Computed values

formula & space group & system & functional & result \\
\hline
SiGe & F$\bar{4}$3m & PKA on the Si sublattice, primary knock-on atom with 4 bonds to Ge, initial kinetic energy 11.9 eV, directed along [0.27 -0.77 1], 48° from head-on with a bonded neighbor, aimed 1.0 Å wide of the Si atom 3.8 Å ahead, one 144-atom simulation at 0 K & r2SCAN molecular dynamics & t(E$_{pot}$,max) 158.5 fs; PKA displacement at the potential energy maximum 4.97 Å; d$_{min}$(Ge–Ge) reached in the cell 2.63 Å; closest approach between any germanium atom and any silicon atom in the cell 1.96 Å; d$_{min}$(Si–Si) reached in the cell 2.24 Å \\
Si & Fd$\bar{3}$m & PKA on the Si sublattice, PKA coordinated by 4 Si, 144-atom supercell, 0 K, recoil direction [-0.49 -1 -0.87], 56° from the direction to a bonded neighbor, impact parameter 1.4 Å with the Si atom 3.6 Å ahead, single trajectory, PKA energy 18.8 eV & r2SCAN molecular dynamics & t(E$_{pot}$,max) 134.9 fs; PKA displacement at the potential energy maximum 5.42 Å; d$_{min}$(Si–Si) reached in the cell 1.83 Å \\
MgO & Fm$\bar{3}$m & PKA on the O sublattice, primary knock-on atom with 6 bonds to Mg, initial kinetic energy 27.1 eV, directed along [-0.73 -0.14 -1], 37° from head-on with a bonded neighbor, aimed 0.6 Å wide of the O atom 2.9 Å ahead, one 184-atom simulation at 0 K & r2SCAN molecular dynamics & t(E$_{pot}$,max) 50.6 fs; PKA displacement at the potential energy maximum 3.41 Å; d$_{min}$(Mg–Mg) reached in the cell 2.28 Å; closest approach between any magnesium atom and any oxygen atom in the cell 1.42 Å; d$_{min}$(O–O) reached in the cell 1.25 Å \\
SiC & P6$_{3}$mc & PKA on the Si sublattice, single 51.4 eV recoil event, 4H structure, one of the nonequivalent lattice sites, 4-fold coordinated by C, 192-atom simulation cell, T = 0 K, initial velocity along [0.83 -1 0.17 -0.06] at 51° to a nearest-neighbor direction, aimed 0.6 Å wide of the C atom 3.6 Å ahead & r2SCAN molecular dynamics & t(E$_{pot}$,max) 61.8 fs; PKA displacement at the potential energy maximum 3.58 Å; d$_{min}$(C–C) reached in the cell 1.11 Å; closest approach between any carbon atom and any silicon atom in the cell 1.28 Å; d$_{min}$(Si–Si) reached in the cell 1.62 Å \\
HfO$_{2}$ & - & PKA on the O sublattice, monoclinic baddeleyite structure, axes a < b < c, β = 99°, bonded to 4 Hf, 192-atom cell at 0 K, kicked along [0.17 -1 0.28], 30° from pointing at a bonded neighbour, on a line that passes 1.1 Å from the Hf atom 1.9 Å ahead, one trajectory after a recoil of 35.7 eV & r2SCAN molecular dynamics & t(E$_{pot}$,max) 93.5 fs; PKA displacement at the potential energy maximum 2.12 Å; d$_{min}$(Hf–Hf) reached in the cell 2.85 Å; closest approach between any hafnium atom and any oxygen atom in the cell 1.36 Å; d$_{min}$(O–O) reached in the cell 1.23 Å \\
Si$_{2}$N$_{2}$O & - & PKA on the O sublattice, sinoite phase, lattice parameters c < b < a, knock-on atom bound to 2 Si, supercell of 200 atoms at 0 K, launched with 13.1 eV in the [0.31 -1 -0.4] direction, 80° from head-on toward a bonded neighbour, N atom 4.1 Å ahead and 0.8 Å off the launch line, single run & r2SCAN molecular dynamics & t(E$_{pot}$,max) 39.1 fs; PKA displacement at the potential energy maximum 2.47 Å; d$_{min}$(N–N) reached in the cell 2.57 Å; closest approach between any nitrogen atom and any oxygen atom in the cell 1.42 Å; closest approach between any nitrogen atom and any silicon atom in the cell 1.66 Å; d$_{min}$(O–O) reached in the cell 2.30 Å \\
MoS$_{2}$ & - & PKA on the Mo sublattice, 2H polytype, bonded to 6 S, 150-atom cell at 0 K, at r2SCAN+rVV10's lattice, kicked about 3° off the line of one of its bonds, towards that neighbour, 3° from pointing at a bonded neighbour, 130° from the c axis, on a line that passes 0.1 Å from the S atom 2.4 Å ahead, one trajectory after a recoil of 17.2 eV & r2SCAN molecular dynamics & t(E$_{pot}$,max) 135.7 fs; PKA displacement at the potential energy maximum 2.41 Å; d$_{min}$(Mo–Mo) reached in the cell 2.43 Å; closest approach between any molybdenum atom and any sulfur atom in the cell 1.81 Å; d$_{min}$(S–S) reached in the cell 1.78 Å \\
SiO2 & - & recoiling O atom, α-quartz structure, bonded to 2 Si, 180-atom cell at 0 K, kicked about 3° off [0001], 68° from pointing at a bonded neighbour, on a line that passes 1.2 Å from the O atom 3.0 Å ahead, one trajectory after a recoil of 14.3 eV & r2SCAN molecular dynamics & t(E$_{pot}$,max) 41.5 fs; PKA displacement at the potential energy maximum 2.56 Å; d$_{min}$(O–O) reached in the cell 1.33 Å; closest approach between any oxygen atom and any silicon atom in the cell 1.50 Å; d$_{min}$(Si–Si) reached in the cell 2.28 Å \\